First-principles data

PBEsol gives Sc2Co4BCSi2 [#38] a volume of 11 Å³/atom.
HSE06 gives Cu3Ni3Sn2 [Fmmm] a volume of 13 Å³/atom.